gaseous Re(CH3N(CH3)NH)Cl4 | r²SCAN-D4//ωB97X-D3(BJ) (remark: the singlet is spin-contaminated, so the true gap may be twice this; strong spin-orbit coupling is left out) | energy of the singlet relative to the triplet: 46.1 kJ/mol